According to VASP (PBE), Ge impurity in Cu at 550 °C and −0.8 GPa (remark: positive pressure is hydrostatic tension) has a binding energy of the vacancy–solute complex of 0.295 eV, a barrier height of the exchange jump of 0.478 eV and a log10 solute diff. coeff. (cm2/s) of -12.09.

At the DFT-PBEsol level, Bi impurity in Ag at 410 °C and −1.5 GPa (remark: positive pressure is hydrostatic tension) shows a binding energy of the vacancy–solute complex of 0.280 eV and an attempt frequency ν_0 of 1.87 THz.

At the DFT-PBEsol level, Au impurity in Al at 225 °C and +0.6 GPa (remark: positive pressure is hydrostatic tension) shows a binding energy of the vacancy–solute complex of 0.135 eV, a barrier height of the exchange jump of 0.506 eV and an attempt frequency ν_0 of 0.815 THz.

At the VASP (PBE) level, Ta in Cu at 500 °C and +0.9 GPa (remark: positive pressure is hydrostatic tension) shows a binding energy of the vacancy–solute complex of 0.0612 eV, a solute relaxation volume Ω_rel of 8.42 Å3, an attempt frequency ν_0 of 3.97 THz and a log10 solute diff. coeff. (cm2/s) of -13.24.

According to our DFT code (LDA), Pb in Ag at 100 °C and −0.8 GPa (remark: positive pressure is hydrostatic tension) has a binding energy of the vacancy–solute complex of 0.443 eV, a barrier height of the exchange jump of 0.385 eV, a solute relaxation volume Ω_rel of 9.65 Å3 and a log10 solute diff. coeff. (cm2/s) of -23.71.

According to DFT-PBEsol, Pb solute in Al at T = 110 °C has a binding energy of the vacancy–solute complex of 0.390 eV and an attempt frequency ν_0 of 1.54 THz.

According to DFT-PBEsol, Tl impurity in Cu at 237 °C and −1.5 GPa (remark: positive pressure is hydrostatic tension) has a binding energy of the vacancy–solute complex of 0.418 eV and a solute relaxation volume Ω_rel of 11.5 Å3.

At the DFT-PBEsol level, As in Cu at 500 °C shows a binding energy of the vacancy–solute complex of 0.336 eV, a barrier height of the exchange jump of 0.511 eV and a solute relaxation volume Ω_rel of 4.65 Å3.

At the DFT code (LDA) level, Sb impurity in Ag at 250 °C and −1 GPa (remark: positive pressure is hydrostatic tension) shows a binding energy of the vacancy–solute complex of 0.406 eV, a barrier height of the exchange jump of 0.551 eV, a solute relaxation volume Ω_rel of 7.70 Å3 and a log10 solute diff. coeff. (cm2/s) of -18.08.

At the VASP (PBE) level, Sb impurity in Cu at 250 °C and −1.5 GPa (remark: positive pressure is hydrostatic tension) shows a binding energy of the vacancy–solute complex of 0.531 eV, an attempt frequency ν_0 of 3.14 THz, an E_a for solute diffusion of 1.48 eV and a log10 solute diff. coeff. (cm2/s) of -16.31.

At the DFT-PBEsol level, Tl in Ag at 370 °C and +0.2 GPa (remark: positive pressure is hydrostatic tension) shows a binding energy of the vacancy–solute complex of 0.174 eV and a barrier height of the exchange jump of 0.349 eV.

According to VASP (PBE), Si impurity in Al at 250 °C and −1.5 GPa (remark: positive pressure is hydrostatic tension) has a binding energy of the vacancy–solute complex of 0.0824 eV, a solute relaxation volume Ω_rel of -2.65 Å3, an attempt frequency ν_0 of 2.40 THz and a log10 solute diff. coeff. (cm2/s) of -14.42.

At the DFT-PBEsol level, Al impurity in Ag at 400 °C and −1.5 GPa (remark: positive pressure is hydrostatic tension) shows a binding energy of the vacancy–solute complex of 0.0124 eV, a solute relaxation volume Ω_rel of -2.45 Å3 and an attempt frequency ν_0 of 2.50 THz.

According to VASP (PBE), Sn impurity in Cu at 380 °C and −0.8 GPa (remark: positive pressure is hydrostatic tension) has a binding energy of the vacancy–solute complex of 0.403 eV, a barrier height of the exchange jump of 0.373 eV, an E_a for solute diffusion of 1.55 eV and a log10 solute diff. coeff. (cm2/s) of -14.02.

According to VASP (PBE), Zn impurity in Ag at 350 °C and +0.7 GPa (remark: positive pressure is hydrostatic tension) has a binding energy of the vacancy–solute complex of 0.0136 eV, a solute relaxation volume Ω_rel of -2.96 Å3, an attempt frequency ν_0 of 1.09 THz and a log10 solute diff. coeff. (cm2/s) of -12.27.

According to DFT-PBEsol, Zr impurity in Cu at 244 °C and −1.5 GPa (remark: positive pressure is hydrostatic tension) has a binding energy of the vacancy–solute complex of 0.366 eV and a solute relaxation volume Ω_rel of 11.3 Å3.

At the VASP (PBE) level, Sc in Cu at 245 °C shows a binding energy of the vacancy–solute complex of 0.227 eV, a solute relaxation volume Ω_rel of 10.2 Å3, an E_a for solute diffusion of 1.59 eV and a log10 solute diff. coeff. (cm2/s) of -17.49.

According to VASP (PBE), Ga impurity in Ag at 380 °C and −0.8 GPa (remark: positive pressure is hydrostatic tension) has a binding energy of the vacancy–solute complex of 0.0777 eV, a solute relaxation volume Ω_rel of -2.29 Å3, an E_a for solute diffusion of 1.36 eV and a log10 solute diff. coeff. (cm2/s) of -12.58.

At the DFT-PBEsol level, Au impurity in Cu at 575 °C and +0.4 GPa (remark: positive pressure is hydrostatic tension) shows a binding energy of the vacancy–solute complex of 0.148 eV, a barrier height of the exchange jump of 0.810 eV and a solute relaxation volume Ω_rel of 6.63 Å3.

According to VASP (PBE), Cd impurity in Cu at 470 °C and −0.8 GPa (remark: positive pressure is hydrostatic tension) has a binding energy of the vacancy–solute complex of 0.221 eV, a barrier height of the exchange jump of 0.396 eV, a solute relaxation volume Ω_rel of 9.29 Å3 and a log10 solute diff. coeff. (cm2/s) of -13.50.